Simulation summary

HCOOH on unpassivated, bare Ru(0001), coverage 0.99 per nm², intact
functional: vdW-DF2
remark: at best metastable, as a reacted form is lower in r2SCAN+rVV10
minimum O-Ru distance between adsorbate O and surface Ru: 2.29 Å